According to r2SCAN+D3(BJ)-ATM, Ba2SrTiSn2O9 (space group P-3m1) (remark: doubtful: the cell and its end members may not have kept one structure) has an energy of mixing ΔE_mix (reference states: Ba₃TiSn₂O₉ and Sr₃TiSn₂O₉, both in space group P3̄m1) of 3.405 meV atom⁻¹.
At the rigid-ion Morse (force field) level, BaSr₂TiSn₂O₉ (space group P3m1) (remark: doubtful: the cell and its end members may not have kept one structure) shows an energy of mixing ΔE_mix (reference states: Ba₃TiSn₂O₉ and Sr₃TiSn₂O₉, both in space group P3̄m1) of 2.358 meV atom⁻¹.